First-principles data

Mn2B3 in P63/mmc was studied in PET-OMat-S (machine-learned potential), where its elastic stiffness constant C44 equals 260.8 GPa, its Poisson's ratio from the Hill-averaged bulk and shear moduli equals 0.200, its polycrystalline longitudinal sound velocity equals 9.899 km s⁻¹, its speed of sound (shear waves, polycrystal) equals 6.065 km s⁻¹ and its θ_D from the mean sound velocity equals 996.4 K. Within MACE-MPA-0 (machine-learned potential), TaNbV2C3 in R3m is found to have an elastic stiffness constant C44 of 35.53 GPa, a Poisson's ratio from the Hill-averaged bulk and shear moduli of 0.365, a polycrystalline longitudinal sound velocity of 6.512 km s⁻¹, a speed of sound (shear waves, polycrystal) of 3.005 km s⁻¹ and a θ_D from the mean sound velocity of 449.7 K.